At the harmonic transition-state theory on rev-vdW-DF2 level, cyclo[C(CH₂CH₂)CHCHCHCHCH]* → cyclo[C(CHCH₂)CHCHCHCHCH]* + H* on Ru(101̄5) (remark: this method missed its lab check on barriers) shows a log10 of the forward rate constant in s⁻¹ at 200 °C of 9.8, a log10 of the forward rate constant in s⁻¹ at 300 °C of 10.4, a log10 of the forward rate constant in s⁻¹ at 400 °C of 10.8 and a log10 of the reverse rate constant in s⁻¹ at 300 °C, per site at unit coverages of 2.6.
At the rev-vdW-DF2 on r2SCAN+rVV10 geometries level, the reaction Si-O + H2 → Si-H + H-O of one molecule with one Si-O bond in borophosphosilicate glass with three B and two P to 14 Si (modelled as Si28B6P4O75) (at one 1.62 Å bond picked as typical, with the attacked Si bonded to 4 O, and the leaving O to 2 Si at an angle of 143° to the bond) (remark: barely checked against measurements; the glass is a bond-switching model; probably about 0.2 eV too low, to judge by coupled cluster on molecules; a higher saddle may lie on the way) shows a barrier height ΔE‡ relative to the infinitely separated molecule and glass of 2.68 eV and a ΔE‡ relative to the molecule's lowest minimum beside the bond of 2.64 eV.
At the ωB97M-V/SMD//B3LYP-D4 level, the breaking of the Si-N bond by OH⁻(aq) in SiN_x modeled as the cluster Si(OH)₃-NHSiH₃ (associative attack at 1 molar etchant, with 3 more water molecules included explicitly) (remark: this method missed its lab check; the change with temperature is unreliable; ωB97M-V's Si-N barriers are far below those from measured etch rates) shows an overall free-energy barrier ΔG‡ (80 °C, largest climb from the reactants or any earlier minimum) of 58.8 kJ/mol and a log10 of the per-bond transition state theory rate in s⁻¹ at 80 °C in 1 M etchant of 4.2.
According to ωB97M-V//ωB97X-D3(BJ), gaseous Al(CH2SiMe3)Cl2 (name: dichloro(trimethylsilylmethyl)aluminium) has an energy change on relaxation and rearrangement of the cation after vertical ionization of -0.92 eV.
According to LAK ΔSCF on r2SCAN geometries, an O atom (neighbours Zn at 1.96 Å (which has 4 O), Zn at 2.02 Å (4 O), In at 2.15 Å (5 O), In at 2.20 Å (5 O)) in a-In–Ga–Zn–O with cation ratio In:Ga:Zn = 2:3:1 (quenched, defect-free, sample ID 1) (remark: not checked against measurements; a learned potential made the glass) has a XPS chemical shift ΔEb of the O 1s level relative to its mean in the defect-free film of 0.09 eV.
At the scalar-relativistic MP2 level, an isolated system of one neutral potassium atom and one neutral bismuth atom (most stable electronic state found within the spin-unrestricted approach) (remark: unlike r2SCAN's) shows a Nα − Nβ at R = 0.9 Å of 0.00.
At the transition-state theory on optB88-vdW//r2SCAN+rVV10 level, the reaction MoOCl4 → MoOCl3* + Cl* on pristine Ir(111) (1.02 nm² surface unit cell, gas-phase pressure of 10 Pa) (remark: r2SCAN+rVV10 missed its lab check on sticking probabilities; a lower, reacted state exists; other bonds change too) shows a log10 of the backward rate constant (s⁻¹) at 250 °C of 9.9.
At the LAK with a full core hole on r2SCAN geometries level, an O atom (neighbours Zn at 2.07 Å (which has 4 O), In at 2.15 Å (5 O), In at 2.20 Å (5 O), In at 2.25 Å (5 O); 3.34 Å from the defect) at an O vacancy (charge +2; the missing O was bonded to 3 In and 1 Zn; nearest metals Zn at 1.9 Å, In at 1.9 Å, In at 2.6 Å, In at 2.9 Å and In at 3.0 Å) in a-In–Ga–Zn–O with cation ratio In:Ga:Zn = 3:1:2 (broadening of 1 eV, energy axis shifted so the ZnO peak matches experiment) (remark: not checked against measurements; a learned potential made the glass) shows an O K-edge absorption cross section at the 1st of 3 peaks of 1.49 Mb, a σ_peak (O K-edge, 2nd of 3 peaks) of 0.74 Mb and a maximum cross-section of the 3rd of 3 peaks in the O K-edge absorption spectrum of 0.39 Mb.
At the CCSD(T)//PBE0-D3(BJ) level, the gas-phase reaction RuBr3 + SiH4 → RuHBr2 + SiH3Br (remark: not checked against measurements; the program warned about an electronic state) shows an enthalpy change of the reaction at 298 K of -57.6 kJ/mol.
At the LAK + Boltzmann transport with a constant mean free path level, δ-Al₃Pd₂ [P3̄m1, No. 164] (at the r2SCAN equilibrium geometry) (remark: the same calculation in r2SCAN missed its lab check) shows a 295 K Hall concentration (unsigned, from the mean Hall coefficient) of 2.43 ×10²² cm⁻³ and a Hall mobility μH at 295 K per nanometer of mean free path of 1.73 cm2/V·s.
According to r2SCAN on HSE06 geometries, the O-vacancy pair (O_N–Va_N) in Si₂N₂O [Cmc2₁, No. 36] (charge +1, spin 1/2, about C1 symmetry, nucleus: N with 3 Si at 1.71 to 1.74 Å, 4.7 Å from the atom with the most spin) (remark: this charge is never the stable one; in a test radical the isotropic part was over 25% off the all-electron value) has an isotropic hyperfine parameter A_iso of ¹⁴N of 15.4 MHz and a ¹⁴N anisotropic hyperfine constant b (A∥ = a + 2b) of 3.33 MHz.
At the r2SCAN-D4//ωB97X-D3(BJ) level, the gas-phase dissociative electron attachment e⁻ + HfMeF → HfMe + F⁻ (remark: not checked against measurements; the spin-orbit correction may lower a closed shell slightly too much) shows a minimum energy thermochemically required for the reaction at 0 K of 3.66 eV.
According to ωB97M-V//ωB97X-D3(BJ), dissociative electron capture by gaseous TeCl(NCO) to give Te(NCO)⁻ and atomic chlorine (remark: not checked against measurements) has a minimum energy thermochemically required for the reaction at 0 K of 0.09 eV.
According to RPBE on rescaled rev-vdW-DF2 geometries, Nb substituting for one Si atom in the topmost atomic layer of Si-terminated C54 TiSi₂(111) (indexed with a < b < c, Nb off-site after relaxation) (remark: the same calculation in rev-vdW-DF2 missed its lab check on pure metals; the clean surface is partly reconstructed) has an energy to replace one silicon atom with niobium using the elemental solids as reservoirs of 1.34 eV and an energy change on moving the impurity to this site from an equivalent site 4.4 Å below the surface of -0.07 eV.
According to r2SCAN on r2SCAN+rVV10 geometries, substitutional F_O defect at the (100) 180° domain wall of Pca2_1 HfO₂ (with the tetragonal pattern reversed and the polar layers in register, charge +1, defect at (0.25, 0.75, 0.25) of the non-polar parent's cell, 3-fold O site, one defect per 51 Å² of wall, wall moving with oxygen crossing the cation plane) (remark: not checked against measurements) has a DW migration barrier, defect-free, same wall area of 0.090 eV.
According to r2SCAN with semicore states, an O atom (bonded to 2 In and 1 Ga at 1.81 to 2.15 Å) in amorphous In-Ga-O with In:Ga = 2:1 (quenched, defect-free, sample ID 1) (remark: such values missed their lab check; a learned potential made the glass) has a ¹⁷O quadrupole coupling constant (C_Q) of 6.15 MHz.